compound, case, method, remark, thermodynamic charge-state transition energy (-1/-2) measured from the valence band top of 4H-SiC [eV]
interstitial O at the interfaces of SiO₂ with both polar surfaces of 4H-SiC, "0.6 Å into the amorphous SiO2 from interface 2, the C face, (000-1), of 4H-SiC against SiO2, bonded to 2 Si at charge 0, bonded to 2 Si at charge -2", DFT (r2SCAN), one site in one model; a metastable level in HSE06; includes a wider rearrangement of the stack; its rebonding leaves an atom further out short of a bond; the defect moves or rebonds away from this site; not converged with the cell's size; the same calculation in HSE06 missed its lab check, 2.13